Simulation summary

(-111)-oriented monoclinic HfO2 with a hydroxylated surface holding 2.3 terminal OH, 2.3 bridged OH and 2.3 H2O per square nanometre, Hf atom (bonded to 4 Cl, and to 2 O of the surface) of intact adsorbed HfCl4, θ = 0.76 nm⁻² by PBEsol ΔSCF on r2SCAN+rVV10 geometries (remark: not checked against measurements; a bond of the surface opens; less sure for a transition metal in a compound) → shift in Hf 4f7/2 core ionisation energy relative to hafnium attached to 4 Cl in HfCl4 gas -2.36 eV